Simulation summary

With r2SCAN meta-GGA, we obtain for intermetallic Mo2CrMn3 [R-3m] (ε_biax = +1% in the (0001) plane) a density of states within about 0.2 eV of the Fermi energy of 1.352 states/eV per atom, a strain energy of 3.289 meV/atom and an average of the two in-plane principal stresses (tension taken as positive) of 4.240 GPa.
With r2SCAN meta-GGA, we obtain for Ta2FeCoPt4 [Cmmm] (on the lattice of Ta2FeCoNi4) (remark: without LO-TO splitting) a highest Γ-point phonon frequency of 339 cm⁻¹.
With HSE06 hybrid DFT, we obtain for zinc silicon nitride (ZnSiN2) [R3m] (+6.75% shear, axes [1-100] and [0001]) a calculated E_g^dir of 2.001 eV.
Calculations on fluorine (F) [R-3m] (at a pressure of 4 GPa) with HSE06+D3 yield a minimum optical phonon frequency ω_min at the Γ point (imaginary modes negative) of 27.33 cm⁻¹.